Compound; Space group; Case; Theory; Remark; Result
Hf1 S6 Ta1 Zr1; R3, rhombohedral; on the lattice of HfZrTaSe6; rev-vdW-DF2; -; electronic density of states near the Fermi level (within about 0.2 eV) 0.504 states/eV per atom
S6 Sn1 Ta1 Ti1; P3m1, trigonal; -0.5% uniaxial strain along [11-20]; r²SCAN; -; electronic density of states near the Fermi level (within about 0.2 eV) 0.300 states/eV per atom
Pb4 Sc5; C2/m, monoclinic; -; HSE; -; electronic density of states near the Fermi level (within about 0.2 eV) 0.520 states/eV per atom
Fe1 Ge2 Sc1 Ta1; C2/m, monoclinic; -; GGA-PBEsol; -; "electronic density of states near the Fermi level (within about 0.2 eV) 0.464 states/eV per atom; G_VRH 83.21 GPa; Young's modulus (Voigt–Reuss–Hill average) 213.6 GPa; ν_VRH 0.283; polycrystalline P-wave velocity 5.468 km s⁻¹; S-wave velocity of the polycrystalline material 3.006 km s⁻¹"
ordered FrNiBr1.5Cl1.5; R-3m, rhombohedral; -; GGA-PBEsol; -; "electronic density of states near the Fermi level (within about 0.2 eV) 0.430 states/eV per atom; spin polarisation near the Fermi level -27.29 %; maximum site-projected spin moment 0.282 μ_B"
Cr5 Ti3; Im-3m, cubic; on the lattice of V3Cr5; GGA-PBEsol; -; "electronic density of states near the Fermi level (within about 0.2 eV) 1.424 states/eV per atom; maximum site-projected spin moment 0.000 μ_B"
Y2NiPdGe; Imm2; -; v2-sregTM; -; electronic density of states near the Fermi level (within about 0.2 eV) 0.717 states/eV per atom
C1 Nb2; P-3m1, trigonal; +3.6% shear strain between [1-100] and [11-20]; MS-PBEl; -; "electronic density of states near the Fermi level (within about 0.2 eV) 0.387 states/eV per atom; average vF 3.095 10⁵ m/s; E(ε) − E(0) 7.677 meV atom⁻¹; σ_shear 4.868 GPa"
Ge4 Ni3 Sn1 Y2; P-4m2, tetragonal; -; r²SCAN; -; electronic density of states near the Fermi level (within about 0.2 eV) 0.300 states/eV per atom
MgRh4Al3; Cmmm; -; r²SCAN; -; electronic density of states near the Fermi level (within about 0.2 eV) 0.171 states/eV per atom
Al3 Si2 Y2; C2/m, monoclinic; -; mBEEF; -; electronic density of states near the Fermi level (within about 0.2 eV) 0.274 states/eV per atom
Pt1 Si1; C2/m, monoclinic; -; optB88-vdW; -; electronic density of states near the Fermi level (within about 0.2 eV) 0.292 states/eV per atom
ordered Hf0.5Zr0.5PtPd2; P4/mmm, tetragonal; -1.6% biaxial strain in the (110) plane; r²SCAN; doubtful: the average over energy may be far from the value at the Fermi level itself, and can even change the other way; electronic density of states near the Fermi level (within about 0.2 eV) 0.221 states/eV per atom
Se1 Si1 Zn1; P3m1, trigonal; on the lattice of ZnGeSe; HSE; -; "electronic density of states near the Fermi level (within about 0.2 eV) 0.310 states/eV per atom; average vF 7.957 10⁵ m/s"
Cu7 Ti2; C2/m, monoclinic; -; LDA; -; electronic density of states near the Fermi level (within about 0.2 eV) 0.750 states/eV per atom
Ba1 Cu2 Ge1 Sn1; I4mm, tetragonal; +1.2% biaxial strain in the (001) plane; r2SCAN+SOC; -; electronic density of states near the Fermi level (within about 0.2 eV) 0.392 states/eV per atom